Simulation summary

Q: What does r²SCAN give for GaZrPt2 (Cmcm, orthorhombic)?
A: The reflectance (450 nm) is 51 %, the reflectance (550 nm) is 51 %, the reflectance (633 nm) is 51 % and the reflectance (650 nm) is 52 %.

Task: estimate the r2SCAN+rVV10 result for SnLaS (P4/nmm, tetragonal).
Answer: reflectance (450 nm) 34 %, reflectance (550 nm) 35 %, reflectance (633 nm) 45 % and reflectance (650 nm) 49 %